Calculated properties

With DFT (r2SCAN), we obtain for Mg2WB6 (magnesium tungsten boride) (No. 191) a density of states within about 0.2 eV of the Fermi energy of 0.225 states/eV per atom.